Calculated properties

Pt$_2$Ni$_2$Cu$_3$Ru [I4mm] by r2SCAN-L (remark: doubtful: it includes the strain energy of another functional's geometry) -> formation energy 0.11 eV/atom
orthorhombic TiWMo₄Cr₂C₈ [#42] by MACE-MPA-0 (machine-learned potential) -> formation energy -0.06 eV/atom
IrGa$_2$O$_6$ [Pnnm] by HSE06 (remark: doubtful: it includes the strain energy of another functional's geometry) -> formation energy -1.14 eV/atom
CaMg5Sn6 [C2/m] by HSE06 (remark: doubtful: it includes the strain energy of another functional's geometry) -> formation energy -0.18 eV/atom
Cs$_2$CdTe$_2$ [Ibam] by MACE-MPA-0+D3(BJ) (machine-learned potential) -> formation energy -0.88 eV/atom
Fe12SiGe3 [Pm-3m] by TM (remark: doubtful: it includes the strain energy of another functional's geometry) -> formation energy -0.24 eV/atom
hexagonal Ga$_2$S$_3$ by r2SCAN+D3(BJ) -> formation energy -0.89 eV/atom; vs experiment: Ga2S3 (Cc): formation enthalpy -122.8 kcal/mol (298 K)
cinnabar-type HgO by LDA (remark: doubtful: it includes the strain energy of another functional's geometry) -> formation energy -0.55 eV/atom; vs experiment: formation enthalpy -21.4 kcal/mol (hexagonal, 298 K)
La2Pd2Sn [P4/mbm] by r²SCAN -> formation energy -0.96 eV/atom
Pd5BiSe2 [I4/mmm], sheet, 1 layer by rVV10 -> formation energy -0.13 eV/atom
W$_3$P$_2$N [P$\bar{6}$2c] by r²SCAN -> formation energy -0.08 eV/atom
HfZr$_2$CN$_2$ [I4/mmm] by LDA (remark: doubtful: it includes the strain energy of another functional's geometry) -> formation energy -1.82 eV/atom